First-principles data

compound  symmetry  case  method  remark  result
CrNb4  C2/m  -  r²SCAN  -  density 8.409 g/cm³; mean distance to the nearest neighbour 2.687 Å; lattice constant a 13.06 Å; lattice constant b 4.413 Å; lattice constant c 2.937 Å; β of the conventional cell 98.79 °
SnPbTi2O6  Amm2  -  r²SCAN  -  hole mass (harmonic mean over directions) 0.508 m_e
AuPbSeF  P4/nmm  -  r²SCAN  -  hole mass (harmonic mean over directions) 0.468 m_e; shear modulus (Hill average) 23.31 GPa; Young's modulus (Hill average) 63.02 GPa; elastic constant C11 112.8 GPa; elastic constant C12 59.29 GPa
CaYCo2Al  Imm2  -  GGA-PBEsol  without LO-TO splitting  highest zone-center phonon frequency 305 cm-1
SbPS  P4/nmm  -  r2SCAN+D3(BJ)  -  formation energy 0.1 eV/atom
Bi2SbS2  C2/m  -  r²SCAN  -  formation energy -0.3 eV/atom
TiNiGe  P-6m2  -  LDA  -  density of states within about 0.2 eV of the Fermi level 0.677 states/eV per atom; mean Fermi velocity 2.967 10⁵ m/s
InBPSb  P3m1  -3.6% uniaxial strain along [1-100]  r²SCAN  -  mean transverse strain 0.717 %
HfNiC2  P4/nmm  -  HSE06  without LO-TO splitting  highest zone-center phonon frequency 1288 cm-1
ordered GaTe0.5Se0.5  Ima2  +3% biaxial strain in (001), no Poisson relaxation  MACE-MPA-0 (machine-learned potential)  -  energy relative to the unstrained cell 10.44 meV/atom; mean in-plane stress, positive in tension 1.895 GPa
Ta2MoWPt2Al10  Fmm2  pressure: 5 GPa  PBEsol+DMFT  -  largest lasting moment of a d shell in the paramagnet 0.084 μB; largest instantaneous moment of a d shell 1.697 μB; mass enhancement of the quasiparticles 1.019
RbKAg2Cl6  P-1  -  r²SCAN  -  reflectance at 589 nm 7.524 %; refractive index at 589 nm 1.421; extinction coefficient at 589 nm 0.534; refractive index at 193 nm 1.885; extinction coefficient at 193 nm 0.211